Computed values

Compound  Case  Theory  Remark  Initial-state zinc 1s core-electron binding energy minus its mean value in the film without defects [eV]  Initial-state chemical shift of the Zn 1s XPS binding energy from the same atom's defect-free value [eV]
amorphous InZnO_x (In/Zn = 1/3)  Zn atom (bonded to 4 O; to 3 O without the defect; 2.80 Å from the defect) at an O vacancy (charge +2; the missing O was bonded to 2 In and 2 Zn; nearest metals In at 1.6 Å, Zn at 2.8 Å, In at 2.8 Å, Zn at 3.2 Å and Zn at 3.2 Å)  DFT (r2SCAN)  not checked against measurements; a learned potential made the glass; includes a lasting rearrangement of the glass; without the cell's charged background, about 0.2 eV higher per unit of positive charge; with the core hole its sign may differ  0.40  -0.02